Calculations on the SiN(C(CH₃)(NCH(CH₃)₂))(CH(CH₃)₂) adsorbate on the Co/Si-terminated CoSi₂(110) slab with r2SCAN+rVV10//rev-vdW-DF2 (remark: the same calculation in rev-vdW-DF2 missed its lab check) yield a formation energy relative to CH₄(g), NH₃(g), SiH₄(g) and H₂(g) of 5.19 eV.